Q: What does a collision-limit estimate on PBE0-D3(BJ) give for the gas-phase reaction ZnH(NiPr2) → ZnH + NiPr2 (remark: not checked against measurements)?
A: The upper bound on log10(k∞/s⁻¹) at 200 °C is -13.3, the upper bound on log10(k∞/s⁻¹) at 300 °C is -7.8 and the upper bound on log10(k∞/s⁻¹) at 400 °C is -4.0.

Q: What does transition-state theory on optB88-vdW//r2SCAN+rVV10 give for trimethoxy(propyl)silane adsorbed on a-MoO3 with 4.1 OH/nm² (Mo native oxide model) (surface cell area 1.46 nm², p = 10 Pa) (remark: not checked against measurements; one patch of a glass that a learned potential made)?
A: The common logarithm of the fraction of sites occupied by the intact molecule at equilibrium at 250 °C, disregarding reactions is -4.6.